Computed values

compound & system & theory & remark & solute-induced increase in specific grain boundary resistance [fΩ m²] & AR [fΩ m²] & ⟨R⟩, average electron reflection probability [%] & conductance per area from the Landauer formula [×10¹⁵ S/m²] \\
\hline
C at the Σ13 (431)[-111] symmetric tilt grain boundary in bcc Mo & interstitial, 3.95 solute atoms per nm² & LAK + Landauer transport & the same calculation in r2SCAN missed its lab check on pure metals' clean boundaries; the solute changed the boundary's structure; may not be converged & 0.049 & 0.911 & 50.9 & 0.5585 \\
carbon impurity at the Σ5 (310)[001] symmetric tilt boundary in fcc copper & interstitial segregant, 4.95 atoms/nm² of boundary & PBEsol + Landauer transport & the same calculation in r2SCAN missed its lab check on pure metals' clean boundaries & 0.539 & 0.690 & 44.2 & 0.6400 \\
Cu at the (10-12)[1-210] symmetric tilt boundary in hexagonal close-packed Ru & substitutional at Ru site, 1.46 solute atoms/nm² & PBEsol + Landauer transport & the same calculation in r2SCAN missed its lab check on pure metals' clean boundaries; may not be converged & -0.009 & 0.535 & 48.1 & 0.8989 \\